Compound & Symmetry & Functional & E_f [eV/atom] \\
\hline
WRu & Imma, orthorhombic & GGA-PBE & 0.10 \\